InGaP2 (001) [zincblende (100)] on top of cadmium tin phosphide (100), coincidence cell 4 / r2SCAN+rVV10 (remark: not checked against measurements) / valence band step from CdSnP2 to InGaP2 -0.03 eV / conduction band step from CdSnP2 to InGaP2 0.52 eV
palladium diantimonide/β-Ga2O3 (001) / r2SCAN with HSE06 band edges (remark: this method failed its lab check) / Ec − EF at the interface 1.22 eV / EF − Ev at the interface 2.96 eV
TmTl (100) on AlInP2 (001) [zincblende (100)] / r2SCAN+rVV10 (remark: this method failed a lab check: work of separation) / ideal work of separation (W_sep) 2.63 J m⁻²
potassium sulfide (110) on magnesium silicon nitride (010) / r2SCAN+rVV10 / ideal work of separation (W_sep) 0.63 J m⁻² / smallest cross-interface atomic separation 2.46 Å / interfacial dipole -0.94 eV
thorium monophosphide (100) on La3TaO7 (001) / r2SCAN+rVV10 / smallest cross-interface atomic separation 2.37 Å / interfacial dipole 0.13 eV
LaMg2 (111) on hexagonal molybdenum ditelluride (0001) / r2SCAN+rVV10 / smallest cross-interface atomic separation 3.19 Å / interfacial dipole -1.10 eV
copper (111)/boron arsenide (110) (zinc blende type) interface / r2SCAN+rVV10 with HSE06 band edges / Ec − EF at the interface 1.54 eV
cobalt (0001)/diplatinum silicide (112) (ThH2 type) interface / r2SCAN+rVV10 / separation work 3.50 J m⁻² / metal–substrate work of adhesion Wa (not exceeding 2σ_metal) 3.50 J m⁻² / contact angle 68 degrees / interfacial distance 2.05 Å
sodium nitrate (10-11) on top of hafnium oxide (011) (Pbca) / r2SCAN+rVV10 with HSE06 band edges / valence band step from HfO2 to NaNO3 -0.55 eV / conduction band step from HfO2 to NaNO3 -1.43 eV
In0.1875Al0.8125P/Al0.5625Ga0.4375As heterojunction, (001) orientation, at the in-plane lattice constant of GaAs / HSE06 + SOC / conduction band step from In0.1875Al0.8125P to Al0.5625Ga0.4375As 0.478 eV / valence band step from Al0.5625Ga0.4375As to In0.1875Al0.8125P -0.560 eV / theoretical energy gap of In0.1875Al0.8125P 2.039 eV / theoretical energy gap of Al0.5625Ga0.4375As 1.956 eV
crystalline Ta3Ni/alumina interface, interfacial oxygen 4.5 nm⁻² / r²SCAN (remark: a learned potential made the glass; this method failed its lab check) / effective work function of the metal on the dielectric 4.098 eV
silica (001) (P4_12_12) on niobium (100) / r2SCAN+rVV10 (remark: carriers leaked into the film; an idealized interface; this method failed its lab check) / inverse areal capacitance of the interface with ions held fixed -1.8 m²/F / ΔEOT in the optical (ion-clamped) limit -0.6 Å